DFT results

Q: What does r²SCAN ΔSCF on r²SCAN+rVV10 geometries give for an N atom (in C6H17HfN2O; bonded to 2 C and Hf, and to Hf of the surface) of the adsorbed product of the step O-Hf(NEtMe)3* + H2O → O-Hf(NEtMe)2(OH)* + HNEtMe (earlier: Hf(NEtMe)4 binds at O-H and loses NEtMe as HNEtMe) on surface-hydroxylated m-HfO2(-111) (2.3 OH_t and 2.3 OH_br per nm²) (adsorption density 0.76 nm⁻²) (remark: its lab check passed, but had no case like this; the product may have lower forms)?
A: The binding energy Eb of the nitrogen 1s level with respect to the vacuum level of the surface without adsorbates (calibrated to one measured line) is 403.03 eV.

Q: What does DFT-PBEsol give for the band of the bend of OH bonded to Si (the 2nd highest in wavenumber of 3 such; one mode per cell) at the reacting site after the step O-H* + SiMe2(NMe2)2 → O-SiMe2(NMe2)* + HNMe2 on hydroxylated (101) face of α-cristobalite SiO2 with 4.9 OH nm⁻² present as single silanols (1.6 nm² per periodic cell) (remark: such values missed their lab check in r2SCAN+rVV10; the product may have lower forms)?
A: The harmonic frequency is 1070 cm-1.

Q: What does B3LYP-D4/C-PCM give for the first intermediate in the aqueous cleavage of the Si-O bond of Si(OSiH3)2(OH)-OSiH3 (a cluster model of SiO2) by water (helped by ethylenediamine) (3 further explicit waters, etchant at 1 mol/L, associative path; at this point: adduct)?
A: The length of the Si–O bond to the leaving group is 1.747 Å.

Task: estimate the ωB97M-V//ωB97X-D3(BJ) result for the gas-phase dissociation Pd(CO)2 → Pd(CO) + CO (remark: not checked against measurements).
Answer: bond dissociation energy D_0 1.26 eV

Task: estimate the HSE06 on r²SCAN geometries result for a Zn atom (bonded to 4 O; 3.71 Å from the defect) at interstitial H (charge +1; as a hydroxyl; nearest metals Ga at 2.4 Å, Ga at 2.6 Å, Zn at 2.6 Å, Zn at 2.9 Å and Ga at 3.0 Å) in underdense amorphous InGaZnO4 of density 5.53 g/cm³ (remark: such values missed their lab check; a learned potential made the glass; the sign means little, as η is near 1).
Answer: ⁶⁷Zn NMR quadrupolar coupling parameter C_Q -35.9 MHz

Task: estimate the LAK on r²SCAN geometries result for an O atom (bonded to 3 In and 1 Zn at 2.01 to 2.23 Å) in a-InGaZnO (In:Ga:Zn = 2:1:3) (undefected host, quenched structure no. 1) (remark: such values missed their lab check; a learned potential made the glass).
Answer: C_Q(¹⁷O) -0.95 MHz

Q: What does optB88-vdW//rev-vdW-DF2 give for CHNH2 on Al/Ni-terminated NiAl(110) (remark: the same calculation in rev-vdW-DF2 missed its lab check)?
A: The E_f [CH4(g)/NH3(g)/H2(g) reference] is 1.39 eV.

Task: estimate the ωB97M-V//ωB97X-D3(BJ) result for the reaction RhO2⁺(g) → RhO⁺(g) + O(g) (remark: not checked against measurements; unsure, as CCSD(T) disagrees; the double hybrid and the other functionals disagree; spin-contaminated).
Answer: ΔE of dissociation at 0 K 2.37 eV

Task: estimate the DFT (r2SCAN) result for ruthenium at the carbon position in 4H-carborundum (at the 2a Wyckoff position with 4 Si nearest neighbours, average distance 1.89 Å).
Answer: shortest Ru–C bond length, q = +3 2.25 Å, Ru off-site displacement, q = +3 0.89 Å, shortest Ru–Si bond length, q = +2 2.20 Å, Ru off-site displacement, q = +2 0.89 Å, shortest Ru–Si bond length, q = +1 2.21 Å and Ru off-site displacement, q = +1 0.59 Å

Task: estimate the PBEsol + Landauer transport result for the MnP-type NiSi(010) / CsCl-type IrAl(110) junction (stacking from bottom to top, 4:9 coincidence cell, strain ≤ 1.9%, close-packed rows rotated by 9° from one crystal to the next) (remark: the same calculation in r2SCAN missed its lab check on sharp joins of pure metals; an idealized interface).
Answer: specific resistance 4.00 fΩ m², mean probability of reflection for electrons arriving from the underlying NiSi 72.7 %, R̄ for electrons incident from the upper IrAl 51.0 % and area-normalised Landauer conductance, G/A 0.1547 ×10¹⁵ S/m²

Task: estimate the harmonic transition-state theory on optB88-vdW//rev-vdW-DF2 result for the reaction CH2N* → CH2* + N* on Si-terminated CoSi2(111) (remark: the same calculation in rev-vdW-DF2 missed its lab check on barriers).
Answer: log₁₀ of the forward rate constant kf (s⁻¹) at 200 °C -6.6, log₁₀ of the forward rate constant kf (s⁻¹) at 300 °C -3.3 and log₁₀ of the forward rate constant kf (s⁻¹) at 400 °C -0.9

Q: What does harmonic transition-state theory on rev-vdW-DF2 give for the surface reaction NH2NH_ads → NH2_ads + NH_ads over Cu(111) (remark: this method missed its lab check on barriers)?
A: The log₁₀ of the forward rate constant kf (s⁻¹) at 200 °C is 4.2, the log₁₀ of the forward rate constant kf (s⁻¹) at 300 °C is 5.9, the log₁₀ of the forward rate constant kf (s⁻¹) at 400 °C is 7.1 and the lg(k_rev/s⁻¹) at 300 °C, site-normalised, unit coverages is -0.5.

Task: estimate the ωB97M-V//ωB97X-D3(BJ) result for the gas-phase dissociation Ta(NEt)F3⁺ → Ta(NEt)F2⁺ + F (remark: not checked against measurements).
Answer: ΔE of dissociation at 0 K 5.18 eV

Q: What does r²SCAN-D4/SMD//B3LYP-D4 with no outer waters give for the aqueous equilibrium [Ce(H2O)8]³⁺ + SO4²⁻ ⇌ [Ce(SO4)(H2O)7]⁺ + H2O (ligand, in any protonation state: sulfate) (remark: the same calculation in ωB97M-V/SMD missed its lab check; the method's mean absolute error on like measurements is 8.8 log units; Ce's f orbital was held fixed, which can move it by several kJ/mol)?
A: The log10 of the association constant at 25 °C is 12.1.

Task: estimate the rev-vdW-DF2 result for Co/Si-terminated CoSi(100) with one Si atom in the outermost plane replaced by Mo (remark: this method missed its lab check on pure metals; the clean slab may be magnetic).
Answer: substitution energy of Mo for Si relative to bulk Mo and bulk Si 1.95 eV

Task: estimate the DD-PBE0 on HSE06 geometries result for a vacancy of O next to a vacancy of O in cubic Y2O3 in Ia-3 (charge -1, spin 1/2, about C2 symmetry, nucleus: Y with 4 O at 2.31 to 2.34 Å, with the most spin).
Answer: local spin population from Voronoi analysis 0.325 electrons

Q: What does transition-state theory on optB88-vdW//r²SCAN+rVV10 give for the reaction [C6H17N2Si]* + Mo(C6H6)2 → [C6H17N2Si]Mo(C6H6)* + C6H6 at a full inhibitor layer of bis(dimethylamino)dimethylsilane (bound by SiMe2(NMe2)2 → SiC6H17N2* + ½ H2; 2.0 per nm²) on bare Mo(110) surface (supercell area 1.54 nm², p_gas = 10 Pa) (remark: not checked against measurements; a spectator ligand has slipped on or left its metal; from a constrained structure, not a true saddle; with estimated vibrations)?
A: The log10(k/s⁻¹) from the adsorbed state at 250 °C is -10.3.

Task: estimate the hybrid DFT (HSE06) result for an As dangling bond (backed by one As, one Ga and one In) with added Cl near the interface of Al2O3 on As-terminated In0.5Ga0.5As(001) (0.9 Å into the In0.5Ga0.5As from interface 1, the upper As-terminated (001) face of In0.5Ga0.5As against Al2O3) (remark: one site in one model; the passivant doesn't stay bonded at the defect; the defect moves or rebonds away from this site; this method missed its lab check).
Answer: isotropic 75As hyperfine parameter at the most spin-polarized atom in charge state -1 60.5 MHz

Q: What does transition-state theory on r²SCAN+rVV10 give for the reaction Si-H* + SiH4 → Si-SiH3* + H2 on Si(100)-(2×1):H with one H per dimer atom (supercell area 1.18 nm², p_gas = 10 Pa) (remark: this method missed its lab check on sticking probabilities; with estimated vibrations)?
A: The log₁₀ of the net reaction rate per surface site (s⁻¹) at 150 °C, side reactions ignored is -25.1, the log₁₀ of the net reaction rate per surface site (s⁻¹) at 250 °C, side reactions ignored is -19.9, the log₁₀ of the net reaction rate per surface site (s⁻¹) at 350 °C, side reactions ignored is -16.3 and the log₁₀ of the net reaction rate per surface site (s⁻¹) at 450 °C, side reactions ignored is -13.7.

Q: What does DFT (LDA) give for B3-type GaN with La at 16.7% cation-site occupancy (zero stress, one Ga40La8N48 special quasirandom structure (SQS)) (remark: not checked against measurements)?
A: The lattice constant a is 4.619 Å.

Task: estimate the HISS + transition-state theory with a kT/h prefactor result for a regular Si-O bond near the interface of HfO2/SiO2 on Si0.75Ge0.25(001) strained to Si (0.5 Å into the amorphous SiO2 from interface 1, the upper (001) face of Si0.75Ge0.25 against SiO2, total charge 0, reaction: Si-O + H2 → Si-H + H-O) (remark: one path at one site in one model; may include a change elsewhere in the stack; the reactants have a lower arrangement; not checked against measurements).
Answer: common logarithm of the forward rate coefficient in s⁻¹, with zero-point correction, at 125 °C -12.8 and common logarithm of the forward rate coefficient in s⁻¹, with zero-point correction, at 400 °C -2.1

Task: estimate the DFT (r2SCAN) result for titanium substituted for silicon at the (110) twin boundary in MnP-structured NiSi (areal solute density 2.94 atoms/nm²).
Answer: minimum Ti-Ni internuclear distance 2.43 Å, minimum Ti-Si internuclear distance 2.51 Å, titanium solute charge by Bader partitioning 1.42 e and change in grain boundary normal expansion with respect to the clean boundary 0.08 Å

Q: What does hybrid DFT (HSE06) give for boron at the phosphorus position in indium monophosphide?
A: The E(0/−1) - E_VBM is 0.31 eV, the E_CBM - E(0/−1) is 1.10 eV, the E(−1/−2) - E_VBM is 0.58 eV and the E_CBM - E(−1/−2) is 0.84 eV.

Task: estimate the DFT (r2SCAN) result for an O vacancy holding one H (charge 0; as H on metal; the missing O was bonded to 3 Ga; nearest metals Ga at 1.6 Å, Ga at 2.1 Å, Ga at 2.1 Å, Zn at 3.4 Å and Ga at 3.5 Å) in a-GaZnO (Ga:Zn = 2:1) (remark: not checked against measurements; a learned potential made the glass; this form is never the stable one in HSE06).
Answer: In, Ga and H hyperfine-induced ESR width (SD of the full spectrum about its centre) 68.5 mT, standard deviation σ of the entire In, Ga and H hyperfine pattern in ESR after removing the nucleus with the largest contribution 53.0 mT and participation ratio (PR) of the spin density as a fraction of a roughly 170-atom cell 0.053